DD-PBE0 run on RaHN (I4mm, No. 107) finished: calculated largest energy gap near the Fermi level = 2.091 eV, calculated ε(lowest unoccupied) − ε(highest occupied) = 2.091 eV
DFT (r2SCAN) run on sodium hexafluoroaluminate (P2_1/c, No. 14), neutral vacancy on the Na sublattice (V_Na) (8-fold site), supercell size: 40 atoms finished: calculated largest energy gap near the Fermi level = 8.045 eV, calculated ε(lowest unoccupied) − ε(highest occupied) = 0.000 eV